Simulation summary

HSE06 hybrid DFT gives beryllium at the silicon position (Be_Si) in zincblende Ge0.5Si0.5 (ordered structure, -2 charge state) a distance from Be to Ge (the 4 nearest Ge) of 2.24 Å and a stretching force constant between Be and Ge (the 4 nearest Ge) of 5.6 eV/Å².

GGA-PBEsol gives Be on Ge's site in diamond-cubic Ge (space group Fd-3m) (charge -2) (remark: from a small supercell, whose images affect the defect strongly) a distance from Be to Ge (the 4 nearest Ge) of 2.25 Å.